cubic Ba3 Mg1 O1 (Pm-3m, No. 221) / HSE06 / DOS near E_F (about ±0.4 eV) 0.766 states/eV per atom
trigonal Pt3 Se10 Sn1 Ti1 (P3m1, No. 156), under 1.5 GPa / rVV10 / DOS near E_F (about ±0.4 eV) 0.309 states/eV per atom
Cd2Cu4S3Se3 (P3m1) / r²SCAN+SOC / DOS near E_F (about ±0.4 eV) 0.709 states/eV per atom
HfTiIr2 (Imma) / optB88-vdW / DOS near E_F (about ±0.4 eV) 0.758 states/eV per atom